Computed values

Q: What does r²SCAN give for a technetium atom occupying a hafnium lattice site in monoclinic HfO2 (space group P21/c) (spin magnetic moments of 2 and 3 μB in charge states +1 and 0, respectively) (remark: such values missed their lab check)?
A: The lattice relaxation energy in charge state +1, starting from the relaxed structure of charge state 0 is 1.20 eV, the Huang–Rhys factor S for relaxation in charge state +1 from the geometry of charge state 0 is 30, the effective phonon energy at charge +1, +1/0 configuration coordinate is 34 meV, the lattice relaxation energy in charge state 0, starting from the relaxed structure of charge state +1 is 1.40 eV, the Huang–Rhys factor S for relaxation in charge state 0 from the geometry of charge state +1 is 46 and the effective phonon energy at charge 0, +1/0 configuration coordinate is 26 meV.

Q: What does r²SCAN+rVV10 give for SiH4 on an initially clean, non-crystalline Al2O3 surface (molecular adsorption, coverage 0.90 nm⁻²) (remark: one small patch, and a learned potential made the glass; at best metastable, as a reacted form is lower in r2SCAN+rVV10)?
A: The net QTAIM charge of the adsorbate is 0.01 e and the adsorption-induced vacuum level shift is -0.61 eV.

Task: estimate the DFT-LDA result for Sb-doped wurtzite GaN with Sb on 4.17% of cation sites (zero stress, single Ga46Sb2N48 SQS, monodomain state) (remark: the same calculation in r2SCAN+rVV10 missed its lab check; functionals disagree widely).
Answer: piezoelectric strain coefficient d33 1.3 pm/V and thin-film piezoelectric coefficient d33,f along c, substrate-clamped 0.68 pm/V

Task: estimate the LDA on r²SCAN geometries result for slip by 1/2[1-10] on (110) in HfN (space group Fm-3m) (under 2% compressive biaxial strain in the plane) (remark: not checked against measurements).
Answer: unstable SFE with out-of-plane relaxation only 1610 mJ/m²

Task: estimate the ωB97M-V//ωB97X-D3(BJ) result for the reaction TeBr(NH2)(g) + e⁻ → TeBr(g) + NH2⁺(g) + 2e⁻ (remark: not checked against measurements).
Answer: thermochemical threshold E_th(0 K) 13.38 eV

Task: estimate the HSE06-D3(BJ)//r²SCAN+rVV10 result for the etch step F2(g) → F (on a further Si and a further Si) + F (on a further Si), with the surface's Si-Si parted (the first reaction of F2 near the Sn-Si back bond of (*Si)SnF3; once the site has reacted with 2 F2; Sn in place of the reacting Si atom) on Si(100)-(2×1):F with one F per dimer atom (cell area 1.18 nm²) (remark: not checked against measurements).
Answer: adsorption energy ΔE_ads of the unreacted species (more negative = more strongly bound) -0.04 eV and energy of the product state with respect to the non-interacting reactants -5.43 eV

Task: estimate the r²SCAN result for N_O in a-InGaZnO4 (cooling rate 3 K/ps) (n-type limit (E_F at the CBM), chemical potentials set by ½N2 and ½O2, original first shell of the O site: Ga at 1.84 Å, In at 2.06 and 2.12 Å) (remark: a learned potential made the glass; not checked against measurements, and a related check on crystals missed; a single hole may be bound too weakly; one site in one model).
Answer: defect formation energy E^f[X^q] for q = 0 4.52 eV

Task: estimate the r²SCAN+rVV10 result for wurtzite-type AlN with Sc substituting 41.7% of the cations in c-axis-oriented columns (mechanically free, Al28Sc20N48 cell, lowest of the unconstrained pathways found for reversing the polarization of 48 formula units).
Answer: transition-state cell volume normalised by the number of cation sites 23.21 Å³, c/a ratio at the saddle point 1.396 and calculated band-gap energy (at the transition state) 2.04 eV

Task: estimate the ωB97M-V//ωB97X-D3(BJ) result for gaseous MoO(OH)2⁻ (anion of: dihydroxooxomolybdenum).
Answer: GS spin multiplicity 2

Task: estimate the ωB97X-D3(BJ) result for gaseous RuCl2(OH) (name: dichloro(hydroxo)ruthenium) (remark: a ground state's spin is unsure).
Answer: minimum center–ligand bond length r(Ru–Cl) 2.198 Å, longest Ru–Cl distance from the central atom to a ligand 2.226 Å, distance between Ru and O 1.845 Å, θ(Cl–Ru–Cl) 112 °, smallest angle subtended at ruthenium by its chlorine and oxygen neighbours 98 ° and largest ∠Cl–Ru–O 149 °

Q: What does r²SCAN+rVV10//rev-vdW-DF2 give for the reaction 2 Co(Me-amd)2(g) + 11 AlH3(N(CH3)3)(g) → Co2Al9(s) + 2 AlH2(Me-amd)(g) + 11 N(CH3)3(g) + 2 CH3CN(g) + 2 HCN(g) + 31/2 H2(g) + 2 CH4(g) (Me-amd: N,N'-dimethylacetamidinate) (remark: this method missed its lab check, putting depositions too far uphill)?
A: The electronic reaction energy ΔE_r is -2.09 eV, the reaction free energy at 200 °C with each gas at 1 bar is -16.15 eV, the reaction free energy at 300 °C with each gas at 1 bar is -18.79 eV and the reaction free energy at 400 °C with each gas at 1 bar is -21.46 eV.

Task: estimate the B2GP-PLYP-D3(BJ)//ωB97X-D3(BJ) result for the gas-phase DEA channel ZnH(OH) + e⁻ → ZnH + OH⁻ (remark: not checked against measurements).
Answer: thermochemical threshold E_th(0 K) 2.62 eV

Q: What does ωB97X-D3(BJ) give for the gas-phase reaction WCl5 + Si(OOH)(OSiH3)3 → W(OOSi(OSiH3)3)Cl4 + HCl (second reactant: a molecular model of a hydroperoxide; surface modeled: silica)?
A: The entropy of activation at 298 K and 1 bar (doublet pathway, from separated reactants) is -197.5 J/(mol K) and the ZPE(TS) − ΣZPE(isolated reactants) for the doublet path is -11.0 kJ mol⁻¹.

Task: estimate the ωB97M-V//ωB97X-D3(BJ) result for the MoCl2I⁺ + Cl + 2e⁻ channel in electron ionization of gaseous MoCl3I (remark: not checked against measurements).
Answer: thermochemical threshold E_th(0 K) 12.19 eV

Task: estimate the r²SCAN+rVV10 on r²SCAN geometries result for one impact of a neutral 8 eV He atom on bare (100) face of W (incident along the normal, on a line that passes 1.63 Å from W at the top and 1.06 Å from W 1.5 Å below the top, slab at 0 K, at the moment of the greatest force on the projectile) (remark: not checked against measurements; one trajectory, not a mean).
Answer: system potential energy measured from that of the unperturbed target and the free projectile 6.74 eV

Q: What does r²SCAN-D4//PBE0-D3(BJ) give for the gas-phase reaction RuF5 + SiH4 → RuHF4 + SiH3F (remark: not checked against measurements; the reactants first form a complex; oxidative addition wasn't searched)?
A: The ΔH^‡ at 298 K for one step, referenced to isolated reactants is -51.2 kJ mol⁻¹.